Computed values

MACE-MPA-0 (machine-learned potential) predicts that CaCu2As2 in P-3m1 has a modulus of rigidity (Hill average) of 23.36 GPa, a modulus of elasticity (Hill average) of 62.32 GPa, a C11 of 100.6 GPa, a C12 of 39.70 GPa, a C13 of 46.64 GPa and a C33 of 95.24 GPa.

PET-MAD-S 1.6 (machine-learned potential) gives SnPb2S2I2 in C2/m a modulus of rigidity (Hill average) of 9.27 GPa, a modulus of elasticity (Hill average) of 24.08 GPa, a highest zone-center phonon frequency of the computed cell of 213.2 cm^-1, an excess enthalpy over a mechanical mixture of C2/m Pb3S2I2 and C2/m Sn3S2I2 of 11.14 meV atom⁻¹, a Poisson's ratio (Voigt–Reuss–Hill average) of 0.298 and a longitudinal sound velocity v_l (polycrystalline) of 2.358 km/s.

PET-MAD-S 1.6 (machine-learned potential) gives ordered ZnSn0.75Ge0.25N2 in P1 a modulus of rigidity (Hill average) of 75.80 GPa, a modulus of elasticity (Hill average) of 195.3 GPa, a highest zone-center phonon frequency of the computed cell of 695.1 cm^-1, an excess enthalpy over a mechanical mixture of Pna21 ZnGeN2 and Pna21 ZnSnN2 of 10.19 meV atom⁻¹, a Poisson's ratio (Voigt–Reuss–Hill average) of 0.288 and a longitudinal sound velocity v_l (polycrystalline) of 6.289 km/s.

MACE-MPA-0 (machine-learned potential) gives LaAu2AgZn2 in P-3m1 a modulus of rigidity (Hill average) of 24.83 GPa, a modulus of elasticity (Hill average) of 66.64 GPa, a C11 of 122.0 GPa, a C12 of 64.70 GPa, a C13 of 50.40 GPa and a C33 of 80.17 GPa.